Computed values

Calculations on Ba2CoAu (space group R3m) with PET-OMat-S (machine-learned potential) yield a ΔEf of -0.12 eV atom⁻¹.
With r2SCAN meta-GGA, we obtain for Na5HF4 (space group C2/m) a ΔEf of -2.45 eV atom⁻¹.
With r2SCAN meta-GGA, we obtain for CaAu4P2 (space group Cmmm) a ΔEf of -0.35 eV atom⁻¹.
With DFT-LDA, we obtain for CsTlF2 (space group Amm2) a ΔEf of -2.25 eV atom⁻¹.
Calculations on C23H11F5Te2S2 (space group P-1) with DFT-LDA yield a ΔEf of -0.13 eV atom⁻¹.
Calculations on Mg2SnGeP4 (space group I-4) with MACE-MPA-0 (machine-learned potential) yield a ΔEf of -0.33 eV atom⁻¹.
Calculations on Sc3Pd2Hg (space group P4/mmm) with BEEF-vdW yield a ΔEf of -0.66 eV atom⁻¹.
With DFT-LDA, we obtain for Pd4SnSb (space group P4mm) a ΔEf of -0.47 eV atom⁻¹.